Simulation summary

compound; symmetry; functional; enthalpy of formation [eV/atom]
trigonal I6Li2Te; P-31m; r²SCAN+rVV10; -0.97